Computed values

formula	symmetry	system	theory	computed Eg (direct) [eV]
Sn2HfSiO6	R3	-	evGW0@r2SCAN	4.832
LuH2Cl	R-3m, #166	with the lattice vectors of LuH2Br	HSE06+D3(BJ)	2.777